We ran PBE on Li2MgAg (Pmmm) (3 + 3 superlattice) and found that its mean distance from Ag to its 8 nearest neighbours is 2.855 Å.